First-principles data

Within ωB97M-V//ωB97X-D3(BJ), the gas-phase silylation reaction MoO2I2 + SiH4 → MoO2(SiH3)I + HI is found to have a Eckart tunneling factor at the highest transition state (100 °C) of 1, a Eckart tunneling factor at the highest transition state (200 °C) of 1, a Eckart tunneling factor at the highest transition state (300 °C) of 1 and a Eckart tunneling factor at the highest transition state (400 °C) of 1. the gas-phase oxidative addition Ir(CH2CHCH2)(CO)2 + Si2H6 → Ir(CH2CHCH2)(SiH3)2(CO)2 was studied in ωB97M-V//ωB97X-D3(BJ), where its Eckart tunneling factor at the highest transition state (100 °C) equals 1, its Eckart tunneling factor at the highest transition state (200 °C) equals 1, its Eckart tunneling factor at the highest transition state (300 °C) equals 1 and its Eckart tunneling factor at the highest transition state (400 °C) equals 1. Within ωB97M-V//ωB97X-D3(BJ), the gas-phase reaction Hf(N(CH3)2)3Cp + cyclo[NHSiH2NHSiH2] → Hf(cyclo[NSiH2NHSiH2])(N(CH3)2)2Cp + HN(CH3)2 (second reactant: a molecular model of a silazane ring of two Si; surface modeled: silicon nitride) is found to have a Eckart tunneling factor at the highest transition state (100 °C) of 1.6, a Eckart tunneling factor at the highest transition state (200 °C) of 1.4, a Eckart tunneling factor at the highest transition state (300 °C) of 1.2 and a Eckart tunneling factor at the highest transition state (400 °C) of 1.2. the homogeneous gas reaction SiH3N(CH3)2 + SiCl2 → CH3N(CH3)SiH2SiHCl2 (bond insertion) was studied in ωB97M-V//ωB97X-D3(BJ), where its Eckart tunneling factor at the highest transition state (100 °C) equals 1.1, its Eckart tunneling factor at the highest transition state (200 °C) equals 1, its Eckart tunneling factor at the highest transition state (300 °C) equals 1 and its Eckart tunneling factor at the highest transition state (400 °C) equals 1. Within ωB97M-V//ωB97X-D3(BJ), the gas-phase formation of SiClF3 and HF from SiF4 and HCl by protonolysis is found to have a Eckart tunneling factor at the highest transition state (100 °C) of 1.5, a Eckart tunneling factor at the highest transition state (200 °C) of 1.3, a Eckart tunneling factor at the highest transition state (300 °C) of 1.2 and a Eckart tunneling factor at the highest transition state (400 °C) of 1.1. Within ωB97M-V//ωB97X-D3(BJ), the gas-phase protolysis Ni(CH2CHCH2)Cp + CH3OH → Ni(CH2CHCH2)(CH3O) + CpH is found to have a Eckart tunneling factor at the highest transition state (100 °C) of 1, a Eckart tunneling factor at the highest transition state (200 °C) of 1, a Eckart tunneling factor at the highest transition state (300 °C) of 1 and a Eckart tunneling factor at the highest transition state (400 °C) of 1. Within ωB97M-V//ωB97X-D3(BJ), the gas-phase reaction WCl5 + Si(OH)2(OSiH3)2 → W(OSi(OH)(OSiH3)2)Cl4 + HCl (second reactant: a molecular model of a geminal silanol; surface modeled: silica) is found to have a Eckart tunneling factor at the highest transition state (100 °C) of 1, a Eckart tunneling factor at the highest transition state (200 °C) of 1, a Eckart tunneling factor at the highest transition state (300 °C) of 1 and a Eckart tunneling factor at the highest transition state (400 °C) of 1. Within ωB97M-V//ωB97X-D3(BJ), the gas-phase abstraction Ru(EtCp)(dmpd) + OH → Ru(cyclo[C(CH2CH2)CHCHCHCH])(dmpd) + H2O (dmpd: 2,4-dimethylpentadienyl) is found to have a Eckart tunneling factor at the highest transition state (100 °C) of 1, a Eckart tunneling factor at the highest transition state (200 °C) of 1, a Eckart tunneling factor at the highest transition state (300 °C) of 1 and a Eckart tunneling factor at the highest transition state (400 °C) of 1.